crystal; space group; theory; remark; ΔE relative to Pmmn [meV per atom]
Ta2O5; I4/mmm; TPSS; doubtful: it includes the strain energy of another functional's geometry; 130.3
Ni3Fe; R-3m; EAM (force field); -; 27.17